First-principles data

Formula; Case; Method; Remark; Harmonic frequency ω [cm-1]; Morse-estimated fundamental ν01 [cm-1]; Harmonic band position after H → D exchange [cm-1]
α-cristobalite SiO2(101) with 4.9 single silanols per nm²; band of the O-H stretch of OH bonded to Si (one mode per cell) at the reacting site after the step Hf-O-H* + ZrCl4 → Hf-O-ZrCl3* + HCl (earlier: HfCl4 binds at O-H and loses Cl as HCl, then H2O replaces the grafted group's Cl with OH, releasing HCl (three times)), 1.6 nm² cell; r2SCAN+rVV10; "such values missed their lab check in r2SCAN+rVV10; the product may have lower forms"; 3811; 3623; 2776